| formula | space group | system | method | remark | result |
|---|---|---|---|---|---|
| CaTi₂O₄ | Cmcm | Pt-for-Ca substitution (Pt_Ca), 1 out of 6 | PBEsol+DMFT | - | largest lasting moment of a d shell in the paramagnet 0.362 μB; largest instantaneous moment of a d shell 1.353 μB |
| WFe₂Al | P4/mmm | Ga-for-Al substitution (Ga_Al), 1 out of 8 | PBEsol+DMFT | doubtful: the result may owe much to the strain of another method's geometry | largest lasting moment of a d shell in the paramagnet 0.531 μB; largest instantaneous moment of a d shell 1.759 μB |
| cubic perovskite BaNbO₃ | Pm-3m | - | PBEsol+DMFT | - | largest lasting moment of a d shell in the paramagnet 0.194 μB; largest instantaneous moment of a d shell 1.488 μB |
| delafossite CuGaO₂ | R-3m | Mn-for-Cu substitution (Mn_Cu), 14.3% Mn doping | PBEsol+DMFT | - | largest lasting moment of a d shell in the paramagnet 4.395 μB; largest instantaneous moment of a d shell 4.462 μB |
| CoAuIn | P3m1 | (11-20) surface, 4.4 Å film | PBEsol+DMFT | - | largest lasting moment of a d shell in the paramagnet 1.397 μB; largest instantaneous moment of a d shell 1.752 μB; mass enhancement of the quasiparticles 4.292 |
| BaNiSb | P213 | - | PBEsol+DMFT | - | largest lasting moment of a d shell in the paramagnet 0.110 μB; largest instantaneous moment of a d shell 0.930 μB; mass enhancement of the quasiparticles 1.312 |
| Cr₃Co | Cmcm | (001) face, 6.0 Å thick layer | PBEsol+DMFT | - | largest lasting moment of a d shell in the paramagnet 1.754 μB; largest instantaneous moment of a d shell 2.731 μB; mass enhancement of the quasiparticles 2.453 |
| TiRhCoIn | I-4m2 | - | PBEsol+DMFT | - | largest lasting moment of a d shell in the paramagnet 0.663 μB; largest instantaneous moment of a d shell 1.562 μB |
| Fe4NiAl5 | P4/mmm | Pt substituting for Ni, 1 in 4 | PBEsol+DMFT | - | largest lasting moment of a d shell in the paramagnet 0.692 μB; largest instantaneous moment of a d shell 1.767 μB |
| YCo₂Si₂ | I4/mmm | Fe-for-Co substitution (Fe_Co), 25% Fe doping | PBEsol+DMFT | - | largest lasting moment of a d shell in the paramagnet 0.152 μB; largest instantaneous moment of a d shell 1.674 μB |
| CuAl2-type FeGe₂ | - | - | PBEsol+DMFT | - | largest lasting moment of a d shell in the paramagnet 0.923 μB; largest instantaneous moment of a d shell 1.892 μB |
| SrCaCoMoO₆ | I-4 | - | PBEsol+DMFT | - | largest lasting moment of a d shell in the paramagnet 2.788 μB; largest instantaneous moment of a d shell 2.837 μB |
| Nb₂MnIr₃ | P2/m | - | PBEsol+DMFT | - | largest lasting moment of a d shell in the paramagnet 1.907 μB; largest instantaneous moment of a d shell 2.711 μB; mass enhancement of the quasiparticles 2.772 |
| MnO | P-62m | - | PBEsol+DMFT | - | largest lasting moment of a d shell in the paramagnet 4.817 μB; largest instantaneous moment of a d shell 4.836 μB |
| WRh2Cu | - | (100) film, about 8 Å thick ({110} on the underlying tetragonal axes), with Co for the outermost Cu | PBEsol+DMFT | - | largest lasting moment of a d shell in the paramagnet 1.096 μB; largest instantaneous moment of a d shell 1.716 μB; mass enhancement of the quasiparticles 1.780 |
| Zr₂FeRuCo₈ | P-4m2 | - | PBEsol+DMFT | - | largest lasting moment of a d shell in the paramagnet 2.662 μB; largest instantaneous moment of a d shell 2.841 μB |